Compound	System	Theory	Remark	Total adsorption energy of the two co-adsorbed reactants (negative for exothermic adsorption) [eV]	ΣE(isolated products) − ΣE(isolated reactants) [eV]	Final-state energy relative to the separated reactants (products still adsorbed) [eV]	Energy required to desorb both gaseous products [eV]
Cl/α-cristobalite SiO2(101) at a coverage of 4.9 nm⁻²	etch step (*O)SiCl3 + HCl(g) + H2O(g) → *OH + H2O(g) + SiCl4(g) (HCl breaking the last Si-O back bond, with H2O as the proton's relay; once the site has reacted with 2 HCl), 1.63 nm² cell	RPBE//r²SCAN+rVV10	not checked against measurements	0.19	-0.55	-0.51	-0.04